Computed values

- CdInSbS in R3m: r²SCAN+rVV10 (remark: may be too low, without LO-TO splitting) ω_max 303 cm⁻¹
- BiAs3Se6 in P21/m: r²SCAN+rVV10 ω_max 260 cm⁻¹, highest longitudinal-optic mode frequency at the Brillouin zone centre 259 cm⁻¹, ⟨ωph⟩ 124 cm⁻¹, first-moment Debye temperature 237 K, largest phonon band gap 0 cm⁻¹, zero-point vibrational energy 23.0 meV per atom
- SrGeSe₂ in C2/c: r²SCAN+rVV10 ω_max 220 cm⁻¹, highest longitudinal-optic mode frequency at the Brillouin zone centre 220 cm⁻¹, ⟨ωph⟩ 118 cm⁻¹, first-moment Debye temperature 226 K, largest phonon band gap 0 cm⁻¹, zero-point vibrational energy 21.9 meV per atom
- AgCo5S8 in F-43m: DFT-r2SCAN ω_max 432 cm⁻¹, ⟨ωph⟩ 257 cm⁻¹, first-moment Debye temperature 493 K, largest phonon band gap 28 cm⁻¹, zero-point vibrational energy 47.8 meV per atom, gravimetric heat capacity at constant volume (298 K) 0.461 J g⁻¹ K⁻¹
- NaLa2OsO6 in P21/c: DFT-r2SCAN ω_max 702 cm⁻¹, ⟨ωph⟩ 309 cm⁻¹, first-moment Debye temperature 593 K, largest phonon band gap 40 cm⁻¹, zero-point vibrational energy 57.5 meV per atom, gravimetric heat capacity at constant volume (298 K) 0.344 J g⁻¹ K⁻¹
- Sr₃LaP₃ in P2₁3: r²SCAN+rVV10 ω_max 297 cm⁻¹, highest longitudinal-optic mode frequency at the Brillouin zone centre 297 cm⁻¹, ⟨ωph⟩ 153 cm⁻¹, first-moment Debye temperature 294 K, largest phonon band gap 32 cm⁻¹, zero-point vibrational energy 28.5 meV per atom
- strontium metaborate in Pbcn: DFT-r2SCAN ω_max 1587 cm⁻¹, ⟨ωph⟩ 574 cm⁻¹, first-moment Debye temperature 1101 K, largest phonon band gap 74 cm⁻¹, zero-point vibrational energy 106.7 meV per atom, gravimetric heat capacity at constant volume (298 K) 0.606 J g⁻¹ K⁻¹
- Ni2GeSi in P21/m: DFT-r2SCAN ω_max 398 cm⁻¹, ⟨ωph⟩ 222 cm⁻¹, first-moment Debye temperature 427 K, largest phonon band gap 11 cm⁻¹, zero-point vibrational energy 41.4 meV per atom, gravimetric heat capacity at constant volume (298 K) 0.412 J g⁻¹ K⁻¹